Simulation summary

## Cu2B2SeS3 (C2)
r²SCAN results
density: 4.57 g/cm³
energy above competing phases: 21 meV/atom
cohesive energy: 4.31 eV/atom